formula & symmetry & case & method & remark & ΔE$_{f}$ [eV] \\
\hline
Cd$_{7}$Se$_{5}$Te$_{2}$ & I-4m2 & neutral missing tellurium atom, supercell size: 28 atoms, reference: pure elements & MACE-MPA-0 (machine-learned potential) & - & 2.3 \\
aureolin (K$_{3}$CoN$_{6}$O$_{12}$) & - & neutral missing oxygen atom, supercell size: 44 atoms, reference: pure elements & r2SCAN+rVV10 & - & 2.2 \\
CaMg$_{2}$PAs & P3m1 & neutral interstitial calcium, supercell size: 30 atoms, reference: pure elements & HSE06 & doubtful: it includes the strain energy of another functional's geometry & 2.6 \\
TiBr$_{2}$I & Ama2 & neutral titanium-on-iodine antisite defect, supercell size: 32 atoms, reference: pure elements & r2SCAN+D3(BJ) & doubtful: it includes the strain energy of another functional's geometry & 2.7 \\
SnPt$_{4}$Se$_{10}$ & P-3m1 & neutral interstitial platinum, supercell size: 45 atoms, reference: pure elements & rVV10 & - & 1.3 \\
Pd$_{6}$Ge$_{2}$S & P31m & neutral missing germanium atom, supercell size: 27 atoms, reference: pure elements & HSE06 & doubtful: it includes the strain energy of another functional's geometry & 1.6 \\
TaRhCuGa & F-43m & neutral tantalum-on-gallium antisite defect, supercell size: 32 atoms, reference: pure elements & PET-MAD-S 1.6 (machine-learned potential) & - & 1.5 \\
Al$_{4}$P$_{3}$As & Pmm2 & neutral arsenic-on-phosphorus antisite defect (site 1 of 2), supercell size: 32 atoms, reference: pure elements & PBEsol & - & 0.3 \\
Ge$_{7}$SiC$_{4}$ & P3m1 & neutral missing germanium atom (site 2 of 7), supercell size: 36 atoms, reference: pure elements & HSE06 & doubtful: it includes the strain energy of another functional's geometry & -1.6 \\
In$_{2}$PSb & P3m1 & neutral missing antimony atom (site 2 of 3), supercell size: 36 atoms, reference: pure elements & LDA & doubtful: it includes the strain energy of another functional's geometry & 2.0 \\
BaSrAl$_{4}$O$_{8}$ & Imm2 & neutral interstitial lithium, supercell size: 28 atoms, reference: pure elements & SevenNet-l3i5 (machine-learned potential) & - & 0.7 \\
Ag7Al & C2/m & neutral Ag vacancy (next to 10 Ag and 2 Al), 32-atom cell, Ag-rich & r2SCAN+D3(BJ) & - & 1.0 \\